alpha-alumina (R-3c), Re substitutional on Al, charge +1, spin 3/2, about C3 symmetry, nucleus: Al with 6 O at 1.85 to 1.98 Å, 3.53 Å from the atom with the most spin, mean of 3 alike by DD-PBE0 on HSE06 geometries (remark: the sign means little, as η is near 1) → quadrupole coupling constant CQ(²⁷Al) -1.47 MHz
2H-aluminum nitride, Sb substitutional on N, charge +1, spin 1/2, about C3v symmetry, nucleus: Al with 4 N at 1.88 to 1.90 Å, 3.56 Å from the atom with the most spin, mean of 6 alike by PBEsol on HSE06 geometries → quadrupole coupling constant CQ(²⁷Al) 2.10 MHz, atomic spin population (Voronoi partitioning) 0.000 electrons